DFT results

## amorphous SiO2 surface carrying 4.1 × 10¹⁴ OH/cm², band of the antisymmetric C-H stretch of CH3 bonded to O (6 modes per cell) at the reacting site before the step O-H* + O-Hf(OMe)3* → (O)2Hf(OMe)2* + MeOH (earlier: Hf(OMe)4 monomer binds at O-H and loses OMe as MeOH), 1.5 nm² supercell
GGA-PBEsol results
remark: not checked against measurements; one small patch, and a learned potential made the glass; rough, from few k-points
infrared intensity (per cell, summed over both in-plane directions): 150 km/mol